Simulation summary

formula  space group  system  functional  remark  result
monoclinic HfO2  P21/c  W on Hf's site next to interstitial H, charge 0, spin 1/2, about C1 symmetry, nucleus: O with 1 H at 2.07 Å, 3 Hf at 2.09 to 2.26 Å and 1 W at 2.13 Å, 2.13 Å from the atom with the most spin  hybrid DFT (HSE06)  -  isotropic hyperfine parameter a for ¹⁷O 3.95 MHz; anisotropic ¹⁷O hyperfine coupling constant b (A∥ = a + 2b) -3.92 MHz; ¹⁷O CQ -2.67 MHz; η 0.44; Voronoi spin population of the atom 0.025 electrons; s contribution to the site's PAW-sphere spin magnetisation -0.001 electrons
monoclinic Ga₂O₃  -  Pb incorporated on the Ga sublattice (Pb_Ga), charge 0, spin 1/2, on the Ga site with 6 O at a mean 2.00 Å, about Cs symmetry, nucleus: O with 3 Ga at 1.86 to 2.07 Å and 1 Pb at 2.34 Å, 2.34 Å from the atom with the most spin, mean of 2 alike  hybrid DFT (HSE06)  this charge is never the stable one  isotropic hyperfine parameter a for ¹⁷O -52.7 MHz; anisotropic ¹⁷O hyperfine coupling constant b (A∥ = a + 2b) -11.4 MHz; ¹⁷O CQ -2.65 MHz; η 0.70; Voronoi spin population of the atom 0.070 electrons; s contribution to the site's PAW-sphere spin magnetisation 0.006 electrons
bixbyite Y₂O₃  -  Sn incorporated on the Y sublattice (Sn_Y), charge -2, spin 1/2, on the Y site with 6 O at a mean 2.28 Å, about C3 symmetry, nucleus: O with 3 Y at 2.16 to 2.26 Å, 2.84 Å from the atom with the most spin, mean of 3 alike  r2SCAN on HSE06 geometries  this charge is never the stable one; in a test radical the isotropic part was over 25% off the all-electron value  isotropic hyperfine parameter a for ¹⁷O -27.8 MHz; anisotropic ¹⁷O hyperfine coupling constant b (A∥ = a + 2b) -4.38 MHz
InGaZnO4  P2/m  Au on Ga's site, Ga and Zn ordered in rows, charge -1, spin 1/2, about Cs symmetry, nucleus: O with 1 Ga at 1.91 Å, 2 Zn at 2.03 Å and 1 Au at 2.14 Å, 2.14 Å from the atom with the most spin  PBEsol on HSE06 geometries  -  isotropic hyperfine parameter a for ¹⁷O -37.8 MHz; anisotropic ¹⁷O hyperfine coupling constant b (A∥ = a + 2b) -17.8 MHz; ¹⁷O CQ -1.97 MHz; Voronoi spin population of the atom 0.111 electrons
α-Al₂O₃  R3̄c  Hf-vacancy pair (Hf_Al–V_Al), charge +2, spin 2, about C1 symmetry, nucleus: O with 3 Al at 1.90 to 2.05 Å, 2.84 Å from the atom with the most spin  PBEsol on HSE06 geometries  the ground state is unsure  isotropic hyperfine parameter a for ¹⁷O -7.05 MHz; anisotropic ¹⁷O hyperfine coupling constant b (A∥ = a + 2b) -22.0 MHz; ¹⁷O CQ -8.17 MHz; Voronoi spin population of the atom 0.610 electrons
α-quartz SiO₂  -  Al-Sn pair (Al_Si–Sn_Si), charge +1, spin 1, about C1 symmetry, nucleus: O with 1 Al at 1.81 Å and 1 Sn at 2.05 Å, with the most spin  hybrid DFT (HSE06)  HSE06, which gave the structure, may spread the hole too far  isotropic hyperfine parameter a for ¹⁷O -23.3 MHz; anisotropic ¹⁷O hyperfine coupling constant b (A∥ = a + 2b) -64.9 MHz; ¹⁷O CQ -14.1 MHz; η 0.48; Voronoi spin population of the atom 0.889 electrons; s contribution to the site's PAW-sphere spin magnetisation 0.012 electrons
bixbyite In₂O₃  Ia3̄  Ir incorporated on the In sublattice (Ir_In), charge +1, spin 1/2, on the In site with 6 O at a mean 2.18 Å, about Ci symmetry, nucleus: O with 1 Ir at 2.00 Å and 3 In at 2.22 to 2.29 Å, 2.0 Å from the atom with the most spin, mean of 2 alike  hybrid DFT (HSE06)  -  isotropic hyperfine parameter a for ¹⁷O -4.57 MHz; anisotropic ¹⁷O hyperfine coupling constant b (A∥ = a + 2b) -10.2 MHz; ¹⁷O CQ -4.15 MHz; η 0.24; Voronoi spin population of the atom 0.060 electrons; s contribution to the site's PAW-sphere spin magnetisation 0.001 electrons
tetragonal GeO₂  -  Pd incorporated on the Ge sublattice (Pd_Ge), charge -1, spin 1/2, about C2h symmetry, nucleus: O with 2 Ge at 1.84 to 1.86 Å and 1 Pd at 1.99 Å, 1.99 Å from the atom with the most spin, mean of 2 alike  r2SCAN on HSE06 geometries  in a test radical the isotropic part was over 25% off the all-electron value  isotropic hyperfine parameter a for ¹⁷O -33.3 MHz; anisotropic ¹⁷O hyperfine coupling constant b (A∥ = a + 2b) -5.11 MHz
rutile SnO₂  P4₂/mnm  Rh incorporated on the Sn sublattice (Rh_Sn), charge 0, spin 1/2, about D2h symmetry, nucleus: O with 1 Rh at 2.01 Å and 2 Sn at 2.06 to 2.07 Å, 2.01 Å from the atom with the most spin, mean of 4 alike  DD-PBE0 on HSE06 geometries  -  isotropic hyperfine parameter a for ¹⁷O -2.01 MHz; anisotropic ¹⁷O hyperfine coupling constant b (A∥ = a + 2b) -5.27 MHz; ¹⁷O CQ 7.52 MHz; Voronoi spin population of the atom 0.021 electrons
rutile TiO₂  -  Pt incorporated on the Ti sublattice (Pt_Ti), charge +2, spin 1, about C1 symmetry, nucleus: O with 3 Ti at 1.91 to 2.00 Å, 2.76 Å from the atom with the most spin  hybrid DFT (HSE06)  -  isotropic hyperfine parameter a for ¹⁷O -2.28 MHz; anisotropic ¹⁷O hyperfine coupling constant b (A∥ = a + 2b) -1.70 MHz; ¹⁷O CQ 1.84 MHz; η 0.86; Voronoi spin population of the atom 0.022 electrons; s contribution to the site's PAW-sphere spin magnetisation 0.001 electrons
zircon-type ZrSiO₄  -  F-H pair (F_O–Hᵢ), charge +1, spin 1/2, about C1 symmetry, nucleus: O with 1 Si at 1.62 Å and 2 Zr at 2.13 to 2.27 Å, 2.27 Å from the atom with the most spin  r2SCAN on HSE06 geometries  this charge is never the stable one; in a test radical the isotropic part was over 25% off the all-electron value  isotropic hyperfine parameter a for ¹⁷O 0.13 MHz; anisotropic ¹⁷O hyperfine coupling constant b (A∥ = a + 2b) -1.07 MHz
monoclinic ZrO₂  -  Cl-H pair (Cl_O–Hᵢ), charge +1, spin 1/2, on the O site with 3 Zr at a mean 2.09 Å, about C1 symmetry, nucleus: O with 1 H at 0.97 Å and 3 Zr at 2.21 to 2.27 Å, 2.27 Å from the atom with the most spin  r2SCAN on HSE06 geometries  this charge is never the stable one; in a test radical the isotropic part was over 25% off the all-electron value  isotropic hyperfine parameter a for ¹⁷O -1.28 MHz; anisotropic ¹⁷O hyperfine coupling constant b (A∥ = a + 2b) -1.88 MHz
hafnium zirconium oxide (HfZrO₄)  Pc  Co incorporated on the Hf sublattice (Co_Hf), polar orthorhombic phase, Hf and Zr in alternate (001) planes, charge -2, spin 3/2, about C1 symmetry, nucleus: O with 2 Zr at 2.11 to 2.21 Å, 1 Co at 2.14 Å and 1 Hf at 2.19 Å, 2.14 Å from the atom with the most spin  DD-PBE0 on HSE06 geometries  -  isotropic hyperfine parameter a for ¹⁷O -10.8 MHz; anisotropic ¹⁷O hyperfine coupling constant b (A∥ = a + 2b) -2.29 MHz; ¹⁷O CQ -0.82 MHz; Voronoi spin population of the atom 0.032 electrons
hexagonal La₂O₃  -  F-Si pair (F_O–Si_La), charge +1, spin 1/2, on the O site with 6 La at a mean 2.73 Å, about C1 symmetry, nucleus: O with 4 La at 2.32 to 2.43 Å, 4.57 Å from the atom with the most spin  DD-PBE0 on HSE06 geometries  this charge is never the stable one; the cell is far too small for this state  isotropic hyperfine parameter a for ¹⁷O -2.47 MHz; anisotropic ¹⁷O hyperfine coupling constant b (A∥ = a + 2b) -4.28 MHz; ¹⁷O CQ 0.98 MHz; Voronoi spin population of the atom 0.080 electrons
wurtzite ZnO  P6₃mc  S-vacancy pair (S_O–V_O), charge +1, spin 1/2, about Cs symmetry, nucleus: O with 4 Zn at 1.94 to 1.99 Å, 4.73 Å from the atom with the most spin, mean of 2 alike  hybrid DFT (HSE06)  this charge is never the stable one  isotropic hyperfine parameter a for ¹⁷O -15.2 MHz; anisotropic ¹⁷O hyperfine coupling constant b (A∥ = a + 2b) -3.59 MHz; ¹⁷O CQ -0.84 MHz; η 0.62; Voronoi spin population of the atom 0.022 electrons; s contribution to the site's PAW-sphere spin magnetisation 0.002 electrons
HfSiO₄  I4₁/amd  vanadium incorporated on the Hf sublattice, charge 0, spin 1/2, about D2d symmetry, nucleus: O with 1 Si at 1.62 Å and 2 Hf at 2.12 to 2.26 Å, 4.04 Å from the atom with the most spin, mean of 8 alike  hybrid DFT (HSE06)  -  isotropic hyperfine parameter a for ¹⁷O -0.24 MHz; anisotropic ¹⁷O hyperfine coupling constant b (A∥ = a + 2b) -0.24 MHz; Voronoi spin population of the atom 0.001 electrons